According to rev-vdW-DF2, O atom adsorbed on Ir(111) at an O precoverage of 7.4 nm⁻² (1.61 nm² cell) has a Bader charge on the adsorbate (net) of -0.74 e, a work function change upon adsorption, ΔΦ of 0.06 eV and a maximum harmonic vibrational wavenumber of the adsorbate of 502 cm^-1. At the rev-vdW-DF2 level, the CH3C(O)CHCHC(CC)CC adsorbate on Ru(10-11) shows a Bader charge on the adsorbate (net) of -2.01 e, an adsorbate-induced work function change, one adsorbate per 1.59 nm² of -0.40 eV and a maximum harmonic vibrational wavenumber of the adsorbate of 3086 cm^-1. At the r2SCAN+rVV10 level, SiF4/Mo(110), clean surface (coverage 0.89 per nm², intact) (remark: at best metastable, as a reacted form is lower in r2SCAN+rVV10) shows a Bader charge on the adsorbate (net, positive for electron loss) of -1.03 e and an adsorption-induced work function change of 0.41 eV. According to r2SCAN+rVV10, HCl adsorbed on α-cristobalite SiO2(101) with 4.9 Si-H per nm² (coverage 0.61 per nm², intact) has a Bader charge on the adsorbate (net, positive for electron loss) of -0.01 e and a vacuum level shift ΔE_vac due to adsorption of 0.20 eV.